{"formula": "triclinic (SCl2)(SF6)(Cl2)2", "sg": "P1", "xc": "r2SCAN+D4", "mean atomic volume [Å3/atom]": 21.4}
{"formula": "cubic NiZnGe", "sg": "F-43m", "xc": "r²SCAN", "mean atomic volume [Å3/atom]": 14.6}